Calculated properties

At the DFT (r2SCAN) level, B on Ga's site next to O on As's site in zinc-blende GaAs (F-43m) (charge -1) shows a Bader charge on a single Ga atom at 2.4 Å from the defect centre of 0.92 e, an average net Bader charge of 2 arsenic atoms at a distance of 2.9 Å from the defect centre of -0.56 e, an average net Bader charge of 2 gallium atoms at a distance of 3.0 Å from the defect centre of 0.51 e, a Bader charge on a single As atom at 3.4 Å from the defect centre of -0.61 e, an average net Bader charge of 2 arsenic atoms at a distance of 3.7 Å from the defect centre of -0.67 e and an average net Bader charge of 2 gallium atoms at a distance of 3.8 Å from the defect centre of 0.65 e.
According to r2SCAN on r2SCAN+rVV10 geometries, a surface Ga atom (bonded to 3 O, and to C of the adsorbate; 0.1 Å below the adsorbate-free surface's top heavy atom) beside reacted hexafluoroacetylacetone (enol) (split into C5HF6O2 (on Ga and O) and H (on O)) on bare β-Ga2O3(010) (coverage 0.73 per nm²) (remark: the surface is metastable, as it has a lower form; other products may be lower) has a ground-state partial charge on Ga from Bader analysis of 1.74 e and a q_Bader(Ga) with the core hole (hole charge included) of 2.06 e.
At the DFT (r2SCAN) level, the Zn_Ga–V_O pair in InGaZnO4 (indium gallium zinc oxide) (P2/m) (Ga and Zn ordered in rows, charge -1, on the O site with 2 Ga at 1.88 to 2.15 Å and 2 Zn at 1.97 Å, atom: Ga with 5 O at 1.86 to 2.20 Å, 3.3 Å from the defect) shows a ground-state q_Bader(Ga) of 1.91 e and a change in Ga Bader charge relative to the perfect crystal of -0.02 e.
At the DFT (r2SCAN) level, the B_Ga–H_i pair in wurtzite gallium mononitride (in the q = +1 charge state) shows an average net Bader charge of 2 gallium atoms at a distance of 3.5 Å from the defect centre of 1.61 e.